Computed values

When $\mathrm{Hg_{Te}}^{0}$ (site 6 of 7) in monoclinic Cd$_{5}$Hg$_{2}$Te$_{7}$ [Cm] (42-atom cell) is calculated with r2SCAN+D3(BJ)-ATM (remark: doubtful), the net spin moment of the cell is 0.204 μB and the largest spin moment on one atom is 0.029 μB.
We ran DFT-PBEsol on Mg substituting for Ge in pyrite-type GeN2 [Pa-3] (25% Mg) (remark: doubtful) and found that its net spin moment of the cell is 0.428 μB and its largest spin moment on one atom is 0.029 μB.
When $\mathrm{Cr_{Zn}}$ in hexagonal ZnS (25% Cr) is calculated with DFT-PBEsol, the net spin moment of the cell is 4 μB and the largest spin moment on one atom is 3.342 μB.
We ran DFT-PBEsol on $\mathrm{Ca_{i}}^{0}$ in rhombohedral CaZnAsH [R-3m] (56-atom cell) (remark: doubtful) and found that its net spin moment of the cell is 0.452 μB and its largest spin moment on one atom is 0.015 μB.
When a neutral vanadium-on-manganese antisite in triclinic Mn$_{2}$V$_{2}$O$_{7}$ [P-1] (66-atom cell) is calculated with MS-PBEl, the net spin moment of the cell is 58 μB and the largest spin moment on one atom is 4.445 μB.
When $\mathrm{As_{O}}$ in rhombohedral BiFeO$_{3}$ [R3c] (1 in 18) is calculated with RS-DDH, the net spin moment of the cell is 1 μB and the largest spin moment on one atom is 4.008 μB.
We ran DFT-PBEsol on $\mathrm{Ca_{Ba}}$ in hexagonal Ba$_{3}$MnN$_{3}$ [P6$_{3}$/m] (1 in 12) (remark: doubtful) and found that its net spin moment of the cell is 3.732 μB.
When $\mathrm{Na_{Pb}}$ in massicot (PbO) (1 in 16) is calculated with DFT-PBEsol (remark: doubtful: the moment doesn't fit the electron count, so bands are partly filled on this k-mesh), the net spin moment of the cell is 0.620 μB and the largest spin moment on one atom is 0.073 μB.
When $\mathrm{W_{Hg}}$ in zinc-blende HgSe (1 in 16) is calculated with DFT-r2SCAN (remark: doubtful: the moment doesn't fit the electron count, so bands are partly filled on this k-mesh), the net spin moment of the cell is 1.407 μB and the largest spin moment on one atom is 0.923 μB.
We ran r2SCAN+rVV10 on $\mathrm{H_{i}}^{0}$ in monoclinic KVS$_{2}$O$_{8}$ [C2/m] (36-atom cell) and found that its net spin moment of the cell is 7 μB and its largest spin moment on one atom is 1.925 μB.
When $\mathrm{V_{Ga}}^{0}$ (3-fold site) in monoclinic Ga$_{2}$Al$_{4}$N$_{3}$P$_{3}$ [Cm] (24-atom cell) is calculated with r2SCAN+D3(BJ) (remark: doubtful: the moment doesn't fit the electron count, so bands are partly filled on this k-mesh), the net spin moment of the cell is 1.569 μB and the largest spin moment on one atom is 0.322 μB.
When $\mathrm{Cl_{Se}}$ (next to 1 Mo and 2 V) in orthorhombic MoVSe$_{4}$ [Pmma] (6.25% Cl) is calculated with HSE03 (remark: doubtful), the net spin moment of the cell is 2.982 μB and the largest spin moment on one atom is 1.386 μB.
When $\mathrm{Co_{Cr}}$ (next to 8 Al and 6 Cr) in orthorhombic CrAl [Pnma] (1 in 16) is calculated with DFT-PBEsol (remark: doubtful: the moment doesn't fit the electron count, so bands are partly filled on this k-mesh), the net spin moment of the cell is 3.665 μB and the largest spin moment on one atom is 1.261 μB.
We ran DFT-r2SCAN on $\mathrm{Cs_{Ba}}$ (7-fold site) in orthorhombic Ba$_{3}$VO$_{6}$ [Cmc2$_{1}$] (8.33% Cs) (remark: doubtful: the cells may differ in a second way, such as a distortion that only some of them made, so their differences needn't come from the stated change) and found that its net spin moment of the cell is 5 μB.
We ran rVV10 on monoclinic Ga$_{8}$RhSe$_{7}$ [C2/m] (close pair) (remark: doubtful) and found that its net spin moment of the cell is 0.122 μB and its largest spin moment on one atom is 0.029 μB.
We ran B3PW91 on $\mathrm{Fe_{Mn}}$ (site 1 of 2) in tetragonal MgMn$_{5}$O$_{8}$ [I-4m2] (1 in 10) (remark: not the ground state) and found that its net spin moment of the cell is 41 μB and its largest spin moment on one atom is 4.498 μB.
When $\mathrm{Pt_{Mg}}$ in B4 MgSe (1 in 24) is calculated with DFT (LDA), the net spin moment of the cell is 2 μB and the largest spin moment on one atom is 0.959 μB.
When a neutral Si vacancy in Li2SiO3 [Cmc21] (36-atom cell) is calculated with DFT (LDA), the net spin moment of the cell is 2 μB and the largest spin moment on one atom is 0.516 μB.
We ran r2SCAN+D3(BJ) on a neutral Se vacancy (site 7 of 9) in Hf3Zr2SSe9 [P3m1] (45-atom cell) (remark: doubtful) and found that its net spin moment of the cell is 0.009 μB and its largest spin moment on one atom is 0.017 μB.
When $\mathrm{V_{H}}^{0}$ in tetragonal Ba$_{8}$Sb$_{4}$OH$_{2}$ [I4/mmm] (30-atom cell) is calculated with DFT-r2SCAN, the net spin moment of the cell is 1 μB and the largest spin moment on one atom is 0.084 μB.
We ran WC on a neutral O vacancy (site 1 of 3) in Li2FeAlO4 [Pmn21] (32-atom cell) and found that its net spin moment of the cell is 18 μB and its largest spin moment on one atom is 3.813 μB.
When $\mathrm{Na_{Mo}}$ (6-fold site) in beta′-MoO$_{3}$ [P2$_{1}$/c] (1 in 8) is calculated with TASK, the net spin moment of the cell is 5.002 μB and the largest spin moment on one atom is 1.300 μB.
We ran DFT-r2SCAN on $\mathrm{Ti_{Al}}$ in monoclinic Sr$_{3}$Al$_{2}$P$_{4}$ [C2/c] (25% Ti) and found that its net spin moment of the cell is 1 μB and its largest spin moment on one atom is 0.640 μB.
We ran DFT-r2SCAN on $\mathrm{Cr_{Si}}$ (site 3 of 3) in δ-SrSiO$_{3}$ (1 in 6) and found that its net spin moment of the cell is 2 μB and its largest spin moment on one atom is 1.554 μB.
We ran PBEsol+D3(BJ) on $\mathrm{O_{N}}$ (site 1 of 2) in monoclinic Ba$_{2}$CN$_{2}$BrI [Cm] (1 in 8) (remark: doubtful: the moment doesn't fit the electron count, so bands are partly filled on this k-mesh) and found that its net spin moment of the cell is 0.780 μB and its largest spin moment on one atom is 0.026 μB.
We ran DFT-PBEsol on $\mathrm{H_{i}}^{0}$ in trigonal SrSnP$_{2}$O$_{8}$ [P-3] (36-atom cell) and found that its net spin moment of the cell is 1 μB and its largest spin moment on one atom is 0.250 μB.
We ran HISS on $\mathrm{Bi_{Te}}^{0}$ (3-fold site) in a sheet of Bi$_{2}$Sb$_{2}$Se$_{3}$Te$_{3}$ (20-atom cell) and found that its net spin moment of the cell is 1 μB and its largest spin moment on one atom is 0.230 μB.
When $\mathrm{V_{As}}^{0}$ in triclinic NaNiAsO$_{4}$ [P-1] (42-atom cell) is calculated with DFT-r2SCAN, the net spin moment of the cell is 13 μB and the largest spin moment on one atom is 1.722 μB.
When $\mathrm{P_{Ge}}$ (site 2 of 2) in monoclinic GeNO$_{2}$ [Pm] (1 in 8) is calculated with HSE06+D3(BJ) (remark: doubtful), the net spin moment of the cell is 0.000 μB and the largest spin moment on one atom is 0.000 μB.
When $\mathrm{V_{Cs}}^{0}$ in monoclinic CsLiMgS$_{2}$ [C2/m] (30-atom cell) is calculated with DFT-r2SCAN, the net spin moment of the cell is 1 μB and the largest spin moment on one atom is 0.111 μB.
We ran DFT-PBEsol on $\mathrm{Cr_{Hg}}$ in orthorhombic Cu$_{2}$HgSiS$_{4}$ [Pmn2$_{1}$] (1 in 4) and found that its net spin moment of the cell is 4 μB and its largest spin moment on one atom is 3.318 μB.
When $\mathrm{Mg_{Mn}}$ in tetragonal MnPt$_{7}$ [I4/mmm] (1 in 4) is calculated with DFT-HSE06 (remark: doubtful), the net spin moment of the cell is 14.56 μB.